First-principles data

LAK on r2SCAN geometries run on amorphous InGaZnO4 (cooled at 270 K/ps), O atom (bonded to 3 In and 1 Zn; 3.55 Å from the defect) at an O vacancy holding two H (charge +2; as one H on metal and a hydroxyl; the missing O was bonded to 2 In and 2 Zn; nearest metals Zn at 1.7 Å, Zn at 1.9 Å, In at 2.9 Å, In at 3.4 Å and Ga at 3.5 Å) (remark: such values missed their lab check; a learned potential made the glass; includes a lasting rearrangement of the glass) finished: C_Q (e²qQ/h) of ¹⁷O = 3.15 MHz